Calculated properties

optB86b-vdW on r2SCAN geometries predicts that vacancy-mediated migration of Cr in hafnium diboride (#191) (substituting for Hf, as a complex with a vacant Hf site) has a magnetic moment of Cr (in the lowest state) of 1.31 μB.